Ga2AlAsTe3 (space group Cc) by r2SCAN+rVV10 => crystallographic density Dx 5.19 g/cc, E_compound − E_competing phases 15 meV atom⁻¹, E_coh 3.35 eV/atom
IrBe₃₅O₃₆ (space group P3m1) by r2SCAN => crystallographic density Dx 3.54 g/cc, E_compound − E_competing phases 95 meV atom⁻¹, E_coh 6.19 eV/atom